VWN2 (Pmm2, orthorhombic), +2.4% biaxial strain in the (001) plane; WC; density of states within about 0.2 eV of the Fermi energy: 0.491 states/eV per atom
RuRhGa2 (Fm-3m, cubic); PBEsol; density of states within about 0.2 eV of the Fermi energy: 0.283 states/eV per atom; avg. Fermi velocity vF: 7.723 10⁵ m/s; VRH shear modulus G: 105.8 GPa; Young's modulus (Voigt–Reuss–Hill average): 274.1 GPa; C11: 362.9 GPa; C12: 152.8 GPa
HfSnS2Te2, freestanding sheet, -3% uniaxial strain in its plane, at right angles to a shortest lattice vector; PBEsol; density of states within about 0.2 eV of the Fermi energy: 0.272 states/eV per atom; uniaxial membrane stress (negative in compression): -1.600 N/m
NbW7 (Im-3m, cubic), on the lattice of NbAg7; PBEsol; density of states within about 0.2 eV of the Fermi energy: 0.473 states/eV per atom
MoReS2Se2 (P-6m2), +1.5% uniaxial strain along [11-20]; r2SCAN+rVV10; density of states within about 0.2 eV of the Fermi energy: 0.417 states/eV per atom
TaSiC2 (P3m1, trigonal); PW91; density of states within about 0.2 eV of the Fermi energy: 0.286 states/eV per atom
Ta6CN2 (C2/m, monoclinic), +2.4% biaxial strain in the (001) plane; PBEsol; density of states within about 0.2 eV of the Fermi energy: 0.396 states/eV per atom; E_strain: 17.29 meV atom⁻¹; mean in-plane stress (negative in compression): 8.831 GPa
AuAlSSe (R3m, rhombohedral); optB88-vdW; density of states within about 0.2 eV of the Fermi energy: 0.128 states/eV per atom
CrHfC2 (R-3m, rhombohedral); PBE (remark: doubtful); density of states within about 0.2 eV of the Fermi energy: 0.558 states/eV per atom; avg. Fermi velocity vF: 2.405 10⁵ m/s
SrPbTi2S6 (P4/mmm), at 3 GPa; PBEsol; density of states within about 0.2 eV of the Fermi energy: 0.285 states/eV per atom
ordered W0.5Mo0.5Co3 (P-6m2, hexagonal), +1.5% uniaxial strain along [11-20]; PBE; density of states within about 0.2 eV of the Fermi energy: 0.708 states/eV per atom; spin polarization near the Fermi level: -18.26 %; maximum site-projected spin moment: 0.393 μB; E_strain: 2.827 meV atom⁻¹; longitudinal stress in uniaxial tension (+) or compression (−): 5.329 GPa
GeWS2Te2 (P3m1, trigonal); PBE; density of states within about 0.2 eV of the Fermi energy: 0.554 states/eV per atom
ZrTa3Si4 (Pmm2, orthorhombic), at 1.5 GPa; RPBE; density of states within about 0.2 eV of the Fermi energy: 0.430 states/eV per atom
beta-cobalt aluminide, at 3 GPa; PW91; density of states within about 0.2 eV of the Fermi energy: 0.414 states/eV per atom; avg. Fermi velocity vF: 2.864 10⁵ m/s
ZrMoN2 (R-3m, rhombohedral), +0.75% biaxial strain in the (10-10) plane; PBE; density of states within about 0.2 eV of the Fermi energy: 0.545 states/eV per atom; avg. Fermi velocity vF: 4.768 10⁵ m/s; mean in-plane stress (negative in compression): 2.784 GPa
MnFe3Co2Ni2 (Fmmm, orthorhombic); PBE; density of states within about 0.2 eV of the Fermi energy: 0.996 states/eV per atom; spin polarization near the Fermi level: -67.94 %; maximum site-projected spin moment: 3.119 μB
LiHg (Pm-3m, cubic), on the lattice of LiMg; PBE; density of states within about 0.2 eV of the Fermi energy: 0.334 states/eV per atom; avg. Fermi velocity vF: 11.11 10⁵ m/s
beta-V2N (P-31m), +1% uniaxial strain along [11-20], other dimensions held; revPBE; density of states within about 0.2 eV of the Fermi energy: 0.555 states/eV per atom
In2AuSb3 (P-3m1, trigonal); LDA (VWN); density of states within about 0.2 eV of the Fermi energy: 0.540 states/eV per atom
LuNi4Sn (F-43m, cubic); PBE; density of states within about 0.2 eV of the Fermi energy: 0.892 states/eV per atom
ordered Sn0.5Ge0.5 (R-3m, rhombohedral), +0.75% uniaxial strain along [11-20]; PBE; density of states within about 0.2 eV of the Fermi energy: 0.059 states/eV per atom; E_strain: 0.333 meV atom⁻¹; longitudinal stress in uniaxial tension (+) or compression (−): 0.539 GPa
Hf5CN4 (R-3m, rhombohedral), -1.5% biaxial strain in the (0001) plane; PBE; density of states within about 0.2 eV of the Fermi energy: 0.274 states/eV per atom; E_strain: 8.468 meV atom⁻¹; mean in-plane stress (negative in compression): -7.568 GPa
hafnium nitride (HfN) (Fm-3m, cubic), on the lattice of TiN; PBEsol; density of states within about 0.2 eV of the Fermi energy: 0.243 states/eV per atom; avg. Fermi velocity vF: 12.85 10⁵ m/s; VRH shear modulus G: 277.3 GPa; Young's modulus (Voigt–Reuss–Hill average): 726.5 GPa; C11: 1462 GPa; C12: 223.9 GPa [observed: unstrained HfN (NaCl type, Fm-3m): Young's modulus = 464 GPa; unstrained HfN (rock salt, Fm-3m): shear modulus = 174 GPa]
Sr2BiTaO6 (P4/mmm, tetragonal), at 3 GPa; PBE; density of states within about 0.2 eV of the Fermi energy: 0.098 states/eV per atom